Computed values

Calculations on the gas-phase ligand exchange Sc(Me-amd)Cp2 + SiH2Cl2 → ScCp2Cl + SiH2ClN(C(CH3)(NCH3))(CH3) (Me-amd: N,N'-dimethylacetamidinate) with ωB97X-D3(BJ) yield a reacting Sc-N bond length in reactant 1 of 2.18 Å, a Sc-N Mayer BO (reacting bond, reactant 1) of 1.16, a net charge on the Sc atom in reactant 1 by Hirshfeld partitioning of 0.42 e, a length of the silicon–chlorine bond that reacts in the second reactant of 2.04 Å, a Mayer's bond order for the reacting silicon-chlorine bond in the second-listed reactant of 1.18 and a Si Hirshfeld charge (reactant 2) of 0.35 e. Calculations on the product complex of the gas-phase ligand exchange Sc(N(CH3)2)3 + Al(CH3)3 → Sc(N(CH3)2)2(CH3) + Al(N(CH3)2)(CH3)2 (singlet) with ωB97X-D3(BJ) yield a distance between the Sc and N atoms whose bond is broken in the reaction of 2.18 Å, a Mayer bond order of the Sc–N bond broken in the reaction of 0.50, a distance between the Al and C atoms whose bond is broken in the reaction of 4.67 Å, a Mayer bond order of the Al–C bond broken in the reaction of 0.00, a distance between the Sc and C atoms that become bonded in the reaction of 2.21 Å and a Mayer bond order of the new Sc–C bond made by the reaction of 1.05. Calculations on the first transition state in the aqueous cleavage of the Sc-N bond of Sc(OH)2(H2O)-NHSc(OH)2(H2O) (a cluster model of ScN) by H2O2 (keeping its O-O bond) (3 further explicit waters, etchant at 1 mol/L, a path on which the metal first binds the new group; at this point: Sc-O forms and H transfer) with B3LYP-D4/C-PCM yield an internuclear distance of the scissile Sc–N bond to the leaving group of 2.180 Å, an imaginary frequency magnitude of 118 1/cm, a forming Sc–O bond distance of 2.760 Å and a forming bond–leaving group bond angle of 74 degrees. With B3LYP-D4/C-PCM, we obtain for the TS for cleavage of the Sc-N bond of the ScN cluster model Sc(OH)F(H<sub>2</sub>O)-NHSc(OH)<sub>2</sub>(H<sub>2</sub>O) by acid hydrolysis with aqueous H<sub>3</sub>O⁺ (3 further explicit waters, etchant at 1 mol/L, hydrolysis; at this point: Sc-N breaks and H transfer) an internuclear distance of the scissile Sc–N bond to the leaving group of 2.881 Å and an imaginary frequency magnitude of 142 1/cm.